First-principles data

orthorhombic BrH$_{4}$INa$_{2}$O$_{2}$ in Pmm2 was studied in r2SCAN+D3(BJ)-ATM, where its total (electronic + ionic) dielectric constant equals 5.0.
Within PBEsol, KTaF6 in Fm-3m is found to have a calculated energy gap of 6.51 eV.
tetragonal La$_{2}$PSb in P4/mmm was studied in LDA, where its E$_{form}$ equals -1.34 eV per atom.
Within MACE-MPA-0 (machine-learned potential), monoclinic GeLi$_{2}$PbSSeTe$_{2}$ in Cm is found to have a bulk modulus K of 17 GPa.